Relaxed structures from a DFT study of In on P's site near the interface of Al2O3 on In-terminated InP(001)

They can include metastable forms and reference structures, such as a clean host or a free molecule. Learned potentials proposed many of the starting structures, and made any amorphous part.

A periodic cell (Al58H2In57O98P47, charge +3, net moment 1 μB), relaxed in r2SCAN:
262
Lattice="11.8136 0 0 0 11.8136 0 0.3338 0.4991 31.6408" pbc="T T T"
H 4.199 1.567 0.002
O 7.284 10.579 0.045
In 0.257 11.775 0.103
In 5.665 0.225 0.194
In 8.993 2.905 0.185
In 2.628 2.989 0.158
In 11.53 6.117 0.184
In 8.59 9.056 0.524
In 2.901 9.053 0.995
P 4.644 4.358 1.159
P 7.365 1.599 1.625
P 10.168 4.608 1.743
P 10.351 10.553 1.679
P 1.397 1.552 1.849
P 7.089 7.319 1.766
P 1.3 7.284 1.914
In 4.397 6.695 2.041
P 4.458 10.678 2.042
In 11.413 2.836 2.96
In 8.846 0.155 3.126
In 5.93 3.13 3.062
In 11.68 9.058 3.195
In 8.703 6.038 3.281
In 2.85 0.207 3.435
In 5.907 9.134 3.397
In 1.926 6.021 4.174
P 4.428 1.765 4.678
P 7.255 4.56 4.726
P 4.269 7.434 4.659
P 10.224 7.564 4.696
P 10.218 1.627 4.777
P 1.369 10.457 4.754
P 7.45 10.568 4.766
In 5.903 0.235 6.204
In 11.757 0.162 6.216
In 8.76 3.144 6.222
In 5.855 6.096 6.197
In 2.893 9.074 6.233
In 11.646 6.233 6.343
In 8.848 9.062 6.28
In 3.174 2.994 6.466
P 4.419 10.541 7.642
P 1.422 1.678 7.668
P 7.347 1.675 7.727
P 10.297 4.593 7.67
P 1.453 7.598 7.728
P 7.328 7.58 7.667
P 10.311 10.542 7.729
P 4.426 4.695 7.765
In 2.949 0.195 9.182
In 8.842 0.208 9.22
In 5.921 3.17 9.246
In 11.799 3.167 9.213
In 8.839 6.138 9.172
In 5.885 9.077 9.183
In 11.78 9.095 9.235
In 2.912 6.131 9.252
P 4.41 1.691 10.642
P 10.339 1.68 10.661
P 1.435 4.658 10.668
P 7.4 4.672 10.658
P 4.435 7.591 10.657
P 10.329 7.577 10.656
P 7.367 10.535 10.651
P 1.458 10.572 10.655
In 5.938 0.251 12.137
In 2.941 3.191 12.127
In 8.899 3.206 12.139
In 2.928 9.06 12.108
In 8.856 9.066 12.144
In 11.809 0.222 12.201
In 5.94 6.149 12.182
In 11.8 6.131 12.204
P 4.429 10.537 13.493
P 1.459 1.77 13.606
P 7.421 1.755 13.576
P 4.441 4.644 13.585
P 1.472 7.633 13.635
P 10.303 10.537 13.624
P 10.357 4.633 13.664
P 7.457 7.578 13.66
In 3.005 0.25 14.934
In 5.969 9.179 14.996
In 8.893 0.302 15.095
In 5.913 3.179 15.094
In 2.975 6.121 15.067
In 11.736 9.033 15.149
In 11.819 3.191 15.217
In 8.917 6.072 15.21
P 4.589 7.588 16.441
P 1.388 10.739 16.376
P 4.622 1.466 16.454
P 7.269 10.768 16.485
P 1.547 4.704 16.603
P 10.393 1.64 16.676
P 7.393 4.575 16.656
P 10.466 7.449 16.754
In 2.958 9.125 17.459
In 8.813 9.132 17.578
In 3.042 2.943 17.661
In 6.308 6.458 17.976
In 0.335 0.428 18.208
In 8.836 3.001 18.183
O 1.471 7.962 18.363
In 6.043 0.354 18.48
In 0.452 6.179 18.47
O 7.272 8.135 18.62
O 1.502 2.039 18.783
O 7.787 1.4 19.145
O 4.44 3.329 19.144
H 9.624 4.107 19.255
O 2.644 10.167 19.302
O 8.605 10.252 19.39
O 4.293 0.695 19.741
O 3.395 6.02 19.656
Al 1.282 9.006 19.755
O 5.609 10.265 19.819
O 0.711 4.619 19.908
Al 7.115 9.318 19.946
Al 4.596 4.833 19.988
O 6.079 5.828 19.974
O 11.382 9.349 19.994
O 11.534 11.791 20.127
Al 1.107 2.933 20.239
Al 10.084 10.676 20.347
Al 3.946 10.859 20.315
O 11.725 6.971 20.645
Al 4.359 2.244 20.73
Al 7.959 1.42 20.956
O 11.387 2.486 20.989
O 6.24 2.173 21.113
Al 3.089 6.834 21.129
O 2.254 8.346 21.099
O 2.583 2.955 21.226
O 9.518 0.466 21.355
Al 0.458 5.519 21.395
O 7.147 8.255 21.412
Al 6.196 6.729 21.536
Al 10.943 8.36 21.515
O 4.754 4.026 21.575
O 8.519 3.077 21.677
O 9.553 9.59 21.661
Al 11.346 0.826 21.812
O 3.16 10.668 21.983
Al 10.244 3.284 22.116
Al 6.682 3.686 22.096
O 2.121 5.675 22.134
O 4.537 6.946 22.143
O 7.288 11.954 22.139
O 4.253 1.193 22.321
O 10.937 4.902 22.392
O 1.214 0.922 22.539
O 6.93 5.45 22.538
Al 3.063 4.091 22.588
Al 2.144 9.277 22.623
O 9.841 7.404 22.656
Al 8.447 8.59 22.713
O 0.326 9.087 22.684
Al 5.934 1.097 22.771
Al 8.923 11.515 23.026
Al 2.833 12.162 22.972
O 10.813 11.501 23.267
O 10.943 2.307 23.43
O 6.488 2.703 23.556
Al 10.281 6.032 23.634
O 1.591 3.749 23.769
O 4.141 4.789 23.849
O 2.871 8.131 23.799
Al 1.009 2.061 23.942
Al 3.8 6.594 23.931
O 8.51 9.989 23.913
Al 11.761 10.249 23.99
O 7.578 7.703 24.067
O 8.764 1.113 24.191
Al 7.33 5.982 24.205
O 1.776 10.368 24.243
O 8.976 5.164 24.418
O 6.068 0.47 24.539
O 2.758 1.297 24.502
O 11.736 6.38 24.603
Al 7.258 1.765 24.805
Al 1.183 5.108 24.887
O 5.239 6.81 24.941
Al 10.269 1.615 25.068
Al 2.407 9.022 25.258
Al 8.168 8.95 25.336
O 12.046 1.431 25.406
Al 5.035 4.748 25.382
O 6.807 4.807 25.423
O 2.63 5.943 25.419
O 10.996 9.561 25.426
O 6.343 9.589 25.632
O 9.453 7.571 25.778
Al 8.521 4.104 25.864
Al 11.398 7.781 25.878
Al 3.65 1.531 25.996
O 10.194 3.287 25.964
Al 5.985 11.274 25.97
O 4.574 3.105 26.118
Al 5.406 8.17 26.073
O 7.766 2.5 26.288
O 1.273 8.343 26.398
O 3.749 8.823 26.374
O 9.737 0.441 26.511
O 1.027 4.322 26.49
O 4.502 11.923 26.695
Al 10.292 10.495 26.901
Al 0.726 1.002 26.998
O 8.625 9.684 26.964
Al 2.643 5.148 27.14
O 4.554 5.428 27.091
Al 11.39 3.608 27.242
Al 9.406 6.604 27.237
O 11.162 6.56 27.217
O 12.072 11.187 27.24
O 2.355 1.554 27.26
O 6.617 7.541 27.308
O 6.859 12.07 27.318
O 8.741 4.997 27.414
Al 8.388 1.174 27.546
Al 2.643 8.16 27.768
Al 4.844 3.741 27.867
O 11.56 2.028 28.098
O 2.017 6.482 28.143
Al 5.622 6.376 28.298
Al 7.824 8.757 28.312
Al 5.304 0.501 28.408
O 3.096 3.885 28.393
O 10.878 9.374 28.439
O 4.852 2.188 28.621
O 6.283 4.624 28.636
Al 0.361 6.161 28.561
O 4.26 7.705 28.555
O 8.843 2.576 28.723
O 8.948 7.384 28.711
Al 8.021 4.14 28.823
O 11.658 4.474 28.838
Al 0.417 10.397 28.774
Al 3.046 2.01 28.857
O 2.023 9.58 28.866
O 6.459 9.727 28.994
O 9.031 11.987 29.044
Al 10.412 1.282 29.331
O 3.622 12.025 29.276
Al 10.161 8.295 29.725
Al 5.276 8.615 29.67
O 11.676 7.173 29.846
O 11.7 11.77 29.848
O 6.344 12.203 29.846
O 8.716 9.47 29.932
Al 7.706 11.011 29.876
O 6.148 7.079 29.971
Al 3.02 10.578 29.968
O 1.892 2.318 30.218
Al 0.501 3.471 30.152
O 8.313 4.693 30.521
O 10.902 2.421 30.748
O 4.212 9.493 30.72
O 1.173 4.671 31.284
O 2.056 10.818 31.436
In 6.954 5.972 31.464
O 10.234 8.072 31.547

A periodic cell (Al58H2In57O98P47, charge +4), relaxed in r2SCAN:
262
Lattice="11.8136 0 0 0 11.8136 0 0.3338 0.4991 31.6408" pbc="T T T"
In 2.674 3.116 0.05
O 7.487 10.612 0.028
In 8.961 2.921 0.105
In 11.605 6.109 0.054
In 5.903 0.106 0.275
In 8.79 9.086 0.521
In 2.932 9.215 0.968
P 4.547 4.576 1.347
P 10.481 10.662 1.637
P 7.376 1.696 1.664
P 10.276 4.616 1.747
P 7.271 7.42 1.715
P 1.515 1.62 1.788
P 1.39 7.357 1.787
P 4.542 10.705 2.07
In 3.61 6.362 2.771
In 11.474 2.711 2.961
In 8.875 0.142 3.105
In 5.901 3.229 3.097
In 8.736 6.067 3.242
In 11.765 9.176 3.192
In 5.987 8.99 3.3
In 2.902 0.281 3.425
In 0.5 5.576 3.696
P 4.5 1.766 4.705
P 7.326 4.594 4.723
P 10.341 7.563 4.658
P 7.462 10.517 4.684
P 10.22 1.604 4.782
P 4.429 7.585 4.783
P 1.457 10.508 4.758
In 5.963 0.186 6.191
In 11.796 0.174 6.223
In 8.785 3.146 6.226
In 5.951 6.102 6.236
In 2.935 9.093 6.247
In 8.865 9.107 6.271
In 3.248 2.94 6.528
In 11.568 6.35 6.579
P 1.451 1.675 7.691
P 7.382 1.658 7.716
P 10.284 4.574 7.73
P 7.405 7.597 7.688
P 10.361 10.537 7.724
P 4.456 10.551 7.662
P 4.472 4.703 7.76
P 1.527 7.621 7.762
In 2.987 0.194 9.213
In 8.879 0.206 9.227
In 5.955 3.157 9.249
In 8.85 6.141 9.245
In 5.926 9.089 9.2
In 11.839 3.164 9.253
In 2.969 6.117 9.287
In 11.816 9.102 9.272
P 4.441 1.697 10.655
P 10.369 1.673 10.673
P 1.47 4.663 10.686
P 7.409 4.657 10.683
P 4.481 7.595 10.667
P 10.366 7.581 10.683
P 7.406 10.541 10.661
P 1.491 10.576 10.677
In 2.959 9.052 12.127
In 11.833 0.217 12.229
In 5.968 0.251 12.153
In 2.97 3.188 12.152
In 8.924 3.195 12.159
In 5.96 6.144 12.213
In 11.831 6.129 12.234
In 8.88 9.068 12.169
P 4.456 10.536 13.498
P 1.48 1.77 13.617
P 7.442 1.752 13.591
P 4.459 4.643 13.605
P 1.499 7.633 13.65
P 10.325 10.537 13.642
P 10.379 4.627 13.674
P 7.479 7.576 13.672
In 3.024 0.242 14.942
In 5.986 9.175 15.012
In 8.909 0.297 15.115
In 5.931 3.174 15.112
In 2.991 6.117 15.089
In 11.832 3.182 15.236
In 8.935 6.066 15.222
In 11.753 9.027 15.168
P 1.406 10.735 16.379
P 4.633 1.46 16.459
P 4.602 7.586 16.453
P 7.281 10.765 16.494
P 1.556 4.7 16.61
P 10.406 1.631 16.692
P 7.413 4.569 16.662
P 10.478 7.444 16.762
In 2.967 9.119 17.474
In 8.822 9.126 17.59
In 3.044 2.931 17.664
In 6.32 6.447 17.98
In 0.348 0.408 18.222
In 8.845 2.991 18.198
O 1.466 7.961 18.359
In 6.038 0.349 18.49
In 0.459 6.172 18.477
O 7.275 8.13 18.619
O 1.499 2.034 18.781
O 7.781 1.396 19.148
O 4.44 3.321 19.143
H 9.624 4.104 19.267
O 2.625 10.17 19.305
O 8.593 10.251 19.394
O 4.283 0.69 19.743
O 3.382 6.01 19.652
Al 1.265 9.001 19.753
O 5.596 10.259 19.81
O 0.7 4.613 19.91
Al 7.103 9.314 19.943
Al 4.588 4.827 19.985
O 6.07 5.823 19.973
O 11.36 9.339 19.982
O 11.531 11.78 20.137
Al 1.098 2.927 20.236
Al 10.072 10.674 20.348
Al 3.933 10.855 20.317
O 11.719 6.967 20.645
Al 4.349 2.238 20.732
Al 7.945 1.415 20.96
O 11.377 2.479 20.982
O 6.226 2.163 21.116
Al 3.077 6.826 21.125
O 2.247 8.34 21.091
O 2.575 2.947 21.222
O 9.507 0.464 21.355
Al 0.445 5.513 21.398
O 7.134 8.253 21.408
Al 6.187 6.724 21.535
Al 10.927 8.354 21.51
O 4.744 4.021 21.572
O 8.502 3.072 21.677
O 9.544 9.593 21.667
Al 11.335 0.824 21.815
O 3.152 10.66 21.983
Al 10.229 3.275 22.104
Al 6.667 3.681 22.096
O 2.11 5.669 22.133
O 4.526 6.938 22.14
O 7.274 11.947 22.141
O 4.238 1.188 22.329
O 10.915 4.895 22.384
O 1.204 0.915 22.542
O 6.915 5.445 22.54
Al 3.053 4.084 22.581
O 9.82 7.399 22.647
Al 2.136 9.268 22.615
Al 8.431 8.588 22.709
O 0.316 9.086 22.67
Al 5.919 1.089 22.774
Al 8.91 11.51 23.022
Al 2.821 12.15 22.978
O 10.8 11.506 23.276
O 10.932 2.302 23.42
O 6.469 2.697 23.558
Al 10.254 6.022 23.623
O 1.58 3.743 23.76
O 4.132 4.778 23.843
O 2.86 8.12 23.791
Al 0.999 2.059 23.939
Al 3.793 6.584 23.92
O 8.491 9.989 23.911
Al 11.752 10.245 23.975
O 7.554 7.704 24.062
O 8.748 1.113 24.183
Al 7.297 5.983 24.21
O 1.766 10.36 24.237
O 8.951 5.174 24.435
O 2.741 1.28 24.513
O 6.059 0.464 24.553
O 11.721 6.379 24.574
Al 7.246 1.761 24.8
Al 1.168 5.109 24.867
O 5.231 6.797 24.938
Al 10.252 1.611 25.052
Al 2.391 9.01 25.247
Al 8.147 8.95 25.327
O 12.029 1.464 25.413
Al 5.012 4.727 25.379
O 6.78 4.794 25.424
O 2.618 5.929 25.407
O 10.98 9.557 25.405
O 6.328 9.582 25.646
O 9.427 7.581 25.77
Al 11.374 7.779 25.847
Al 8.482 4.099 25.87
Al 3.637 1.508 26.005
O 10.151 3.28 25.953
Al 5.977 11.269 25.986
O 4.536 3.098 26.125
Al 5.392 8.158 26.068
O 7.734 2.487 26.296
O 1.253 8.328 26.385
O 3.732 8.801 26.366
O 9.715 0.445 26.505
O 1.009 4.314 26.477
O 4.494 11.905 26.711
Al 10.275 10.495 26.871
Al 0.715 1.004 26.991
O 8.607 9.685 26.961
Al 2.637 5.116 27.119
O 4.525 5.41 27.092
Al 11.362 3.592 27.203
O 11.136 6.523 27.151
Al 9.383 6.586 27.209
O 12.063 11.189 27.209
O 2.345 1.535 27.274
O 6.593 7.53 27.324
O 8.699 4.991 27.425
O 6.846 12.05 27.361
Al 8.365 1.191 27.548
Al 2.628 8.135 27.744
Al 4.82 3.724 27.874
O 11.526 2.025 28.087
O 2.016 6.455 28.113
Al 5.591 6.359 28.307
Al 7.823 8.732 28.297
Al 5.306 0.487 28.433
O 3.067 3.861 28.421
O 10.878 9.365 28.386
Al 0.353 6.123 28.467
O 4.848 2.165 28.609
O 6.238 4.621 28.644
O 4.24 7.703 28.56
O 8.953 7.371 28.692
Al 0.408 10.389 28.736
O 8.771 2.595 28.777
O 11.612 4.463 28.799
O 2.011 9.564 28.842
Al 3.036 1.984 28.875
Al 7.967 4.174 28.857
O 6.484 9.703 29.029
O 9.024 11.99 29.023
Al 10.412 1.252 29.321
O 3.631 12.01 29.288
O 11.683 7.147 29.74
Al 10.19 8.285 29.671
Al 5.274 8.596 29.668
O 11.675 11.746 29.825
O 8.76 9.447 29.936
Al 3.02 10.548 29.923
Al 7.751 10.979 29.854
O 6.334 12.155 29.908
O 6.115 7.058 29.989
Al 0.481 3.449 30.076
O 1.772 2.213 30.173
O 8.206 4.756 30.583
O 10.883 2.426 30.734
O 4.206 9.473 30.725
H 4.396 2.663 31.123
O 1.2 4.672 31.182
O 2.06 10.85 31.384
O 10.404 8.111 31.499
In 0.715 0.618 31.605
In 6.892 6.11 31.596

A periodic cell (Al58H2In57O98P47, charge +3, net moment 1 μB), relaxed in r2SCAN:
262
Lattice="11.8136 0 0 0 11.8136 0 0.3338 0.4991 31.6408" pbc="T T T"
In 0.478 0.08 0.048
In 6.546 5.705 0.01
O 7.517 10.599 0.031
In 2.673 3.211 0.135
In 11.432 6.034 0.126
In 5.852 11.783 0.361
In 8.825 9.123 0.589
In 2.903 9.005 1.011
P 9.931 4.433 1.442
P 4.536 4.679 1.416
P 7.335 1.664 1.565
P 10.535 10.677 1.675
P 1.485 1.698 1.825
P 1.3 7.229 1.848
P 7.307 7.468 1.767
P 4.446 10.609 2.087
In 11.395 2.969 2.856
In 5.929 3.241 3.034
In 3.562 6.279 3.045
In 8.915 0.227 3.063
In 8.818 5.986 3.15
In 11.786 9.094 3.19
In 6.034 9.042 3.317
In 2.872 0.302 3.409
In 0.953 5.294 3.931
P 10.344 7.511 4.637
P 10.266 1.685 4.7
P 4.53 1.764 4.66
P 7.345 4.602 4.689
P 1.449 10.505 4.746
P 7.522 10.58 4.662
P 4.526 7.687 4.845
In 5.996 0.212 6.168
In 11.79 0.222 6.154
In 8.816 3.156 6.178
In 6.003 6.117 6.225
In 8.913 9.094 6.209
In 2.952 9.138 6.253
In 3.261 2.997 6.438
In 11.609 6.367 6.533
P 1.472 1.712 7.637
P 7.405 1.691 7.7
P 10.308 4.6 7.704
P 4.494 4.721 7.736
P 7.442 7.627 7.682
P 4.481 10.596 7.663
P 10.374 10.567 7.682
P 1.537 7.652 7.761
In 2.997 0.242 9.175
In 8.895 0.222 9.19
In 5.971 3.18 9.22
In 11.856 3.184 9.209
In 8.882 6.165 9.22
In 5.944 9.109 9.174
In 11.823 9.145 9.241
In 2.985 6.135 9.254
P 4.456 1.726 10.644
P 10.387 1.691 10.649
P 7.425 10.562 10.647
P 1.486 4.678 10.665
P 7.43 4.68 10.665
P 4.497 7.611 10.651
P 10.389 7.611 10.67
P 1.51 10.61 10.655
In 5.978 0.268 12.127
In 2.982 3.209 12.134
In 8.939 3.209 12.132
In 2.97 9.072 12.097
In 11.846 0.239 12.203
In 11.85 6.146 12.207
In 5.976 6.16 12.19
In 8.893 9.085 12.151
P 4.467 10.551 13.486
P 1.493 1.787 13.61
P 7.455 1.767 13.576
P 4.475 4.659 13.597
P 1.516 7.649 13.637
P 10.34 10.554 13.63
P 10.393 4.644 13.658
P 7.492 7.591 13.663
In 3.033 0.255 14.93
In 5.992 9.185 14.997
In 8.915 0.307 15.098
In 5.941 3.183 15.099
In 3.003 6.13 15.077
In 11.763 9.037 15.15
In 11.839 3.196 15.22
In 8.947 6.078 15.207
P 1.414 10.745 16.374
P 4.639 1.471 16.459
P 4.613 7.596 16.45
P 7.288 10.774 16.487
P 1.57 4.706 16.607
P 10.406 1.646 16.684
P 7.426 4.576 16.657
P 10.491 7.454 16.755
In 2.974 9.127 17.466
In 8.825 9.129 17.577
In 3.049 2.936 17.672
In 6.326 6.446 17.977
In 0.343 0.419 18.206
In 8.844 2.993 18.2
O 1.479 7.964 18.359
In 6.043 0.352 18.484
In 0.477 6.171 18.476
O 7.289 8.124 18.62
O 1.499 2.035 18.786
O 7.774 1.405 19.165
O 4.447 3.315 19.156
H 9.617 4.088 19.292
O 2.637 10.173 19.306
O 8.595 10.255 19.386
O 3.367 5.993 19.658
Al 1.277 9.007 19.749
O 4.298 0.689 19.762
O 5.604 10.254 19.812
O 0.689 4.605 19.917
Al 7.111 9.309 19.94
Al 4.587 4.824 19.994
O 6.064 5.826 19.974
O 11.373 9.344 19.982
O 11.521 11.788 20.125
Al 1.098 2.922 20.245
Al 10.072 10.671 20.343
Al 3.945 10.852 20.321
O 11.715 6.961 20.64
Al 4.358 2.235 20.75
Al 7.94 1.42 20.977
O 11.384 2.476 21.013
O 6.228 2.172 21.147
Al 3.065 6.816 21.129
O 2.25 8.337 21.089
O 2.578 2.936 21.225
O 9.502 0.464 21.362
Al 0.427 5.507 21.402
O 7.13 8.251 21.411
Al 6.18 6.723 21.538
Al 10.93 8.351 21.503
O 4.738 4.021 21.586
O 8.504 3.071 21.704
O 9.544 9.581 21.65
Al 11.34 0.809 21.808
O 3.156 10.66 21.987
Al 10.23 3.271 22.134
Al 6.673 3.683 22.127
O 2.095 5.661 22.137
O 4.516 6.92 22.137
O 7.276 11.959 22.173
O 4.245 1.188 22.358
O 10.903 4.897 22.401
O 1.205 0.909 22.552
Al 3.046 4.077 22.583
O 6.903 5.451 22.557
O 9.82 7.399 22.641
Al 2.141 9.264 22.614
Al 8.435 8.589 22.707
O 0.32 9.081 22.664
Al 5.924 1.095 22.819
Al 8.914 11.524 23.038
Al 2.824 12.143 22.995
O 10.806 11.498 23.262
O 10.924 2.314 23.462
O 6.48 2.7 23.595
Al 10.226 6.03 23.636
O 1.575 3.729 23.751
O 2.87 8.119 23.784
Al 0.986 2.051 23.945
O 4.12 4.759 23.86
Al 3.788 6.572 23.934
O 8.506 9.994 23.906
Al 11.753 10.237 23.97
O 7.573 7.715 24.07
O 8.755 1.111 24.219
Al 7.235 6.007 24.24
O 1.766 10.348 24.24
O 2.744 1.248 24.542
O 8.922 5.189 24.453
O 6.072 0.474 24.609
O 11.7 6.382 24.578
Al 7.258 1.767 24.849
Al 1.146 5.108 24.841
O 5.272 6.81 24.887
Al 10.243 1.619 25.104
Al 2.394 8.991 25.247
Al 8.162 8.96 25.327
O 12.026 1.442 25.417
Al 5.005 4.651 25.381
O 6.761 4.774 25.432
O 2.579 5.955 25.371
O 10.979 9.556 25.398
O 6.344 9.596 25.641
O 9.439 7.591 25.781
Al 8.476 4.119 25.887
Al 11.374 7.771 25.869
Al 3.658 1.459 26.033
O 10.149 3.287 26.005
Al 5.409 8.164 26.034
O 4.552 3.046 26.131
Al 6.024 11.274 26.05
O 7.758 2.501 26.343
O 1.008 4.291 26.439
O 1.25 8.337 26.397
O 3.74 8.76 26.356
O 9.704 0.456 26.562
O 4.525 11.874 26.762
Al 10.274 10.487 26.864
Al 0.752 0.953 26.969
O 4.462 5.402 27.03
O 8.603 9.699 26.955
Al 2.598 5.113 27.092
Al 11.408 3.544 27.216
O 11.134 6.498 27.169
Al 9.383 6.601 27.222
O 12.069 11.152 27.208
O 2.364 1.482 27.291
O 6.555 7.535 27.313
O 8.636 5.034 27.422
O 6.88 12.071 27.436
Al 8.367 1.262 27.655
Al 2.634 8.106 27.748
Al 4.748 3.719 27.878
O 11.534 1.945 28.056
O 1.982 6.44 28.104
Al 5.515 6.393 28.297
Al 7.808 8.762 28.314
O 10.894 9.315 28.348
O 3.008 3.84 28.377
Al 5.307 0.482 28.498
Al 0.329 6.085 28.512
O 4.819 2.162 28.624
O 6.093 4.686 28.64
O 4.209 7.684 28.587
O 8.926 7.384 28.69
Al 0.471 10.277 28.691
O 11.632 4.397 28.801
Al 3.013 1.967 28.913
Al 7.803 4.36 28.851
O 2.068 9.521 28.855
O 8.434 2.723 28.971
O 6.443 9.734 29.004
O 9.09 12.11 29.114
Al 10.683 1.012 29.349
O 3.635 11.989 29.342
Al 10.169 8.295 29.669
Al 5.271 8.602 29.671
O 11.608 7.078 29.781
O 8.751 9.498 29.85
Al 7.767 11.016 29.868
O 11.839 11.577 29.856
O 6.129 7.09 29.977
Al 3.031 10.525 29.992
O 6.342 12.168 29.965
Al 0.467 3.409 30.134
O 1.729 2.149 30.171
O 8.102 4.892 30.544
O 10.885 2.296 30.657
O 4.221 9.439 30.763
H 4.318 2.912 30.944
In 8.952 3.075 31.186
O 1.178 4.648 31.197
O 10.404 8.208 31.469
O 2.105 10.782 31.471
